Computed values

At the B2GP-PLYP-D3(BJ)//ωB97X-D3(BJ) level, the unimolecular gas-phase decomposition of AlCl2(NH2) to AlCl2 + NH2 (remark: not checked against measurements) shows a bond dissociation energy at 0 K of 4.54 eV.
According to r²SCAN, a Zn atom (bonded to 4 O; 2.41 Å from the defect) at an O vacancy (charge +2; the missing O was bonded to 2 In and 2 Zn; nearest metals In at 2.0 Å, Zn at 2.4 Å, In at 2.5 Å, Zn at 3.2 Å and Zn at 3.3 Å) in amorphous indium gallium zinc oxide with an atomic ratio of In:Ga:Zn = 1:1:2 (remark: such values missed their lab check; a learned potential made the glass; includes a lasting rearrangement of the glass) has a ⁶⁷Zn NMR quadrupolar coupling parameter C_Q of -26.4 MHz and a η (EFG) of 0.75.
According to B2GP-PLYP-D3(BJ)//ωB97X-D3(BJ), the process e⁻ + GaH2(NH3) → GaH(NH3)⁻ + H (DEA, gas phase, product anion as loosely associated fragments) (remark: not checked against measurements) has a reaction threshold energy from thermochemistry at 0 K of 2.06 eV.
At the r²SCAN level, the indium phosphide InP in #216 (fully relaxed (110)[001] shear deformation) shows an E_strain at shear strain γ = 1.4% of 0.7 meV atom⁻¹, an E_strain at shear strain γ = 3.5% of 4.5 meV atom⁻¹, an E_strain at shear strain γ = 7% of 18.1 meV atom⁻¹, an E_strain at shear strain γ = 10.5% of 40.9 meV atom⁻¹, an E_strain at shear strain γ = 14% of 73.1 meV atom⁻¹ and an E_strain at shear strain γ = 17.5% of 115.2 meV atom⁻¹.
According to PBEsol on rescaled r²SCAN geometries, a free-standing 1.21 nm thick (110) film of Rh in Fm-3m (9 atomic layers, with 9.8 O atoms/nm² adsorbed in an ordered layer on the top face, 300 K, current along [1-10]) (remark: not checked against measurements; functionals differ widely on its moments) has a ballistic conductance per unit width of 24.4 G₀/nm, a Sharvin conductance per unit area of 1.58 ×10¹⁵ S/m², a bulk-normalized ballistic conductance per area of 0.677, a bulk-normalized conductivity (CRTA, same τ as bulk) of 0.449 and a G_bal/G_bal,clean along the same crystal direction of 0.897.
At the transition-state theory on ωB97M-V level, the gas-phase reaction Ti(iBu)4 → TiH(iBu)3 + Me2C=CH2 (remark: not checked against measurements; the saddle lies below the separated products) shows a log10 of the high-pressure-limit rate constant in s⁻¹ at 200 °C of -0.3, a log10 of the high-pressure-limit rate constant in s⁻¹ at 300 °C of 1.9 and a log10 of the high-pressure-limit rate constant in s⁻¹ at 400 °C of 3.6.
At the r²SCAN-D4//ωB97X-D3(BJ) level, dissociative electron attachment to gas-phase MnO(OH)2 yielding Mn(OH)2⁻ + O (remark: not checked against measurements) shows a reaction threshold energy from thermochemistry at 0 K of 3.27 eV.
According to PBE0-D3(BJ), the gas-phase reaction In(OMe)3 + NH3 → In(NH2)(OMe)2 + MeOH (remark: not checked against measurements; the saddle lies below the separated products; the reactants first form a complex; the barrier from the reactants' complex may be much higher) has an enthalpy of activation at 298 K (one step, relative to separated reactants) of -49.8 kJ/mol and an entropy of activation at 298 K and 1 bar (elementary step, from separated reactants) of -149 J/(mol K).
According to rev-vdW-DF2//r²SCAN+rVV10, the reaction GaCH3(g) → GaCH3* (adsorption of a growth species) on clean InN(0001) with a 2×2 In-adatom reconstruction (1.30 nm² simulation cell) (remark: not checked against measurements; its electronic state is in doubt) has an Ead (< 0 for a bound adsorbate) of -2.18 eV.
At the HSE level, an As dopant on an O site in alpha-quartz GeO2 in #152 shows an As–O nearest-neighbour bond length for charge +1 of 1.81 Å, a displacement of As from the lattice site in charge state +1 of 1.05 Å, an As–Ge nearest-neighbour bond length for charge 0 of 2.31 Å, a displacement of As from the lattice site in charge state 0 of 0.85 Å, an As–Ge nearest-neighbour bond length for charge -1 of 2.28 Å and a displacement of As from the lattice site in charge state -1 of 0.94 Å.
At the r²SCAN level, a C dopant on a Si site in α-quartz SiO2 (overall spin moment 1 μB when the defect charge is +1, 0 μB when it is 0) (remark: this method missed its lab check) shows a (+/0) charge transition level above the VBM of 0.08 eV and a (+/0) charge transition level below the CBM of 6.53 eV.
At the r²SCAN+rVV10 level, a C atom (bonded to 3 H and C; one of 2 alike) of gaseous isopropanol (iPrOH) (gas phase, single molecule) shows a C-H bond distance of 1.09 Å and a bond length d(C-C) of 1.51 Å.
At the ωB97X-D3(BJ) level, gaseous OsI⁻ (quintet, anion of: osmium monoiodide) shows a net atomic charge of osmium in the Hirshfeld scheme of -0.54 e, a net atomic charge of iodine in the Hirshfeld scheme of -0.46 e, a Hirshfeld spin density on Os of 3.74 and a Hirshfeld spin density on I of 0.26.
At the LAK with a full core hole on r²SCAN geometries level, an O atom (neighbours Ga at 1.87 Å (which has 4 O), Zn at 1.99 Å (4 O), In at 2.04 Å (5 O)) in amorphous InGaZnO4 generated with a cooling rate of 3 K/ps (defect-free quenched configuration #2, spectral broadening 1 eV, measured ZnO peak used as the energy calibration standard) (remark: not checked against measurements; a learned potential made the glass) shows an O K-edge absorption intensity at the top of peak 1 of 2 (as a cross section) of 1.00 Mb and a peak absorption cross section at the oxygen K edge (2nd peak out of 2) of 0.41 Mb.
At the HSE level, ThCr2Si2-type SrCo2Si2 (cell and coordinates from the r²SCAN meta-GGA) shows a G/A (ballistic) across (001) of 0.367 ×10¹⁵ S/m², a G/A (ballistic) across (100) of 0.299 ×10¹⁵ S/m², a G/A (ballistic) across (110) of 0.307 ×10¹⁵ S/m², a G/A (ballistic) across (101) of 0.333 ×10¹⁵ S/m² and a G/A (ballistic) across (111) of 0.319 ×10¹⁵ S/m².
At the HSE06 on r²SCAN geometries level, a Ga atom (bonded to 4 O; 3.82 Å from the defect) at interstitial H (charge +1; as a hydroxyl; nearest metals Zn at 2.4 Å, Zn at 2.5 Å, Zn at 2.5 Å, Zn at 2.6 Å and Ga at 2.8 Å) in amorphous indium gallium zinc oxide with an atomic ratio of In:Ga:Zn = 1:3:6 (remark: such values missed their lab check; a learned potential made the glass) shows a NQCC C_Q for Ga-71 of 14.1 MHz.
According to r²SCAN, (Mg, Zr)-codoped w-GaN with Mg on 8.33% and Zr on 8.33% of cation sites ((0001) film, equibiaxial strain -2%, one SQS realization, cell contents Ga40Mg4Zr4N48) (remark: not checked against measurements) has a cell parameter a of 3.174 Å and a lattice constant c of 5.271 Å.
At the LAK + defect scattering theory level, Ge on Ru's site in RuSi in Pm-3m (remark: not checked against measurements) shows a specific residual resistivity (dilute limit) of 6.83 μΩ cm per at.%.
According to transition-state theory on rev-vdW-DF2//r²SCAN+rVV10, the reaction Zr(NMe2)4 → Zr(NMe2)3* + NMe2* (Zr(NMe2)4 = tetrakis(dimethylamido)zirconium) at a full inhibitor layer of (dimethylamino)trimethylsilane (bound by SiMe3(NMe2) + H* → SiC3H9* + C2H7N; 3.0 per nm²) on monoclinic ZrO2(-111), hydroxylated (4.5 bridging OH per nm²) (10 Pa gas pressure, 1.33 nm² cell) (remark: not checked against measurements; a higher saddle may lie on the way; from a constrained structure, not a true saddle; other bonds change too; with estimated vibrations) has a log10 of the rate constant of the reverse reaction in s⁻¹ at 250 °C of -3.9.
According to ωB97M-V/C-PCM//B3LYP-D4 with no outer waters, ligand exchange between [GeF(OH)4]⁻ and HF yielding [GeF2(OH)3]⁻ and H2O in aqueous solution (remark: not checked against measurements, and ωB97M-V/SMD's mean absolute error on binding constants is 8.1 log units) has a log10 equilibrium constant (25 °C) of 10.3.
According to PBE0-D3(BJ), gaseous W(NtBu)2H2 has a molecular dipole moment of 1.85 D, an energy of the highest-lying occupied molecular orbital of -7.20 eV, a theoretical HOMO–LUMO gap of 5.22 eV, a zero-point correction of 703.5 kJ/mol, a standard absolute molar entropy, 298 K of 512 J/(mol K) and a harmonic frequency of the strongest IR band of 1302 cm^-1.
According to RPBE//r²SCAN+rVV10, the reaction MoO2Cl2 → MoO2Cl* + Cl* on pristine Ir(111) (1.02 nm² periodic slab model) (remark: not checked against measurements) has a reaction energy with the products still adsorbed, referenced to the separated reactants of -0.35 eV.
According to r²SCAN + T-matrix and Boltzmann transport, a Ta dopant on an In site in bixbyite In2O3 (In site with C2 symmetry, charge state +2, free-carrier scattering neglected, defect concentration 1 × 10²⁰ cm⁻³) (remark: this method missed its lab check on dopants that give free carriers; the defect's scattering is probably a little low) has a phonon thermal conductivity at 200 K of 19.7 W/m·K, a phonon thermal conductivity at 400 K of 8.96 W/m·K and a phonon thermal conductivity at 600 K of 6.05 W/m·K.
At the B3LYP-D4/C-PCM level, the intermediate in the aqueous cleavage of the Sn-O bond of Sn(OH)3-OSn(OH)2CH3 (a cluster model of a tin-oxo resist) by HCl (3 further explicit waters, etchant at 1 mol/L, its parts already together, a path on which the metal first binds the new group; at this point: with the bond whole and a new group other than water on the metal) shows a Sn-O bond distance (bond to the leaving group) of 2.221 Å, a Sn–Cl bond distance (new bond) of 2.456 Å and a ∠(new ligand–central atom–leaving group) of 89 °.
According to ωB97M-V//r²SCAN+rVV10, the etch step (*Si)GeF3 + F2(g) → *SiF + GeF4(g) (F2 breaking the last Ge-Si back bond; once the site has reacted with 2 F2; Ge in place of the reacting Si atom) on (2×1)-reconstructed Si(100) carrying one F on every dimer atom (in-plane supercell area: 1.18 nm2) (remark: not checked against measurements) has an adsorption energy E_ads prior to reaction, with negative values for exothermic adsorption of -0.09 eV and an energy change of reaction, separated reactants to products after desorption of -6.20 eV.
According to HSE06 + a hydrogenic model with r²SCAN's band mass, In on Cd's site in wurtzite CdSe in P63mc (remark: spin-orbit coupling matters here, and is left out; this method missed its lab check) has a (+/0) charge transition level above the VBM of 1.57 eV and a (+/0) charge transition level below the CBM of 0.02 eV.
At the ωB97M-V//ωB97X-D3(BJ) level, gaseous RuCl2(CO)4 (name: tetracarbonyldichlororuthenium) shows a ground-state multiplicity of 1.
According to transition-state theory on rev-vdW-DF2//r²SCAN+rVV10, the reaction [C2H3O2]* + Hf(NO3)4 → NO3* + [C2H3O2]Hf(NO3)3 at a full inhibitor layer of acetic acid (bound by AcOH + NH2* → C2H3O2* + NH3; 4.3 per nm²) on NH2/NH-terminated amorphous Si3N4 (4.3 NH2/nm², 4.3 NH/nm²) (10 Pa gas pressure, 1.16 nm² cell) (remark: not checked against measurements; from a constrained structure, not a true saddle; its edge-sharing tetrahedra may be unusually reactive; one patch of a glass that a learned potential made; the slab has a lower form; with estimated vibrations) has a base-10 logarithm of the per-site net rate in s⁻¹ at 150 °C, assuming no competing reactions of -23.8, a base-10 logarithm of the per-site net rate in s⁻¹ at 250 °C, assuming no competing reactions of -20.0 and a base-10 logarithm of the per-site net rate in s⁻¹ at 350 °C, assuming no competing reactions of -17.3.
At the CCSD(T)//ωB97X-D3(BJ) level, the gas-phase dissociative electron attachment e⁻ + InFCl → InF + Cl⁻ (remark: not checked against measurements) shows a reaction threshold energy from thermochemistry at 0 K of -1.89 eV.
According to HSE06 (relaxed in HSE06), N on O's site in amorphous In-Zn oxide (In:Zn = 2:1) (at an O site originally bonded to In at 2.05 Å, In at 2.11 Å, In at 2.13 Å) (remark: a learned potential made the glass; not checked against measurements, and a related check on crystals missed; one site in one model) has an effective Hubbard correlation energy U of the defect of 0.32 eV.
According to harmonic transition-state theory on rev-vdW-DF2, the reaction SiF3CH3* → CH3* + SiF3* on Ni/Si-terminated NiSi(111) (remark: this method missed its lab check on barriers) has a log10(kf/s⁻¹) at 200 °C of -4.8, a log10(kf/s⁻¹) at 300 °C of -2.0, a log10(kf/s⁻¹) at 400 °C of 0.1, a log10 of the reverse rate constant in s⁻¹ at 300 °C, per site at unit coverages of -9.9 and a base-10 logarithm of the reactive sticking coefficient at 300 °C of -15.0.
According to r²SCAN, the interface between bcc molybdenum (110) and fcc iridium (111) (energetically preferred of 3 small samples, layers given bottom to top with 14 and 15 surface cells, strained no more than 1.1%, upper close-packed rows at 11° to the lower, approx. 50% of atoms randomly exchanged between the two atomic layers at the interface) (remark: this method missed its lab check; the mixing is imposed, and needn't be stable) has a work of adhesion per unit area for Ir atop Mo, including the energy of reversing the intermixing of 5.80 J/m².